According to HSE06, a nitrogen-on-boron antisite defect paired with a nitrogen-on-boron antisite defect (N_{B}–N_{B}) in hexagonal boron nitride (at the measured lattice, charge -1, spin 1/2, about C1 symmetry, nucleus: B with 3 N at 1.45 to 1.48 Å, 2.49 Å from the atom with the most spin) (remark: a lower, rearranged state exists; in a test radical the isotropic part was over 25% off the all-electron value) has an A(¹¹B) principal value (smallest in magnitude) of 6.72 MHz, an intermediate-magnitude principal value of the ¹¹B hyperfine tensor of 9.30 MHz, a boron-11 HFC principal value (largest in magnitude) of 14.9 MHz and a core-polarization contribution to the ¹¹B isotropic hyperfine coupling constant of -3.56 MHz.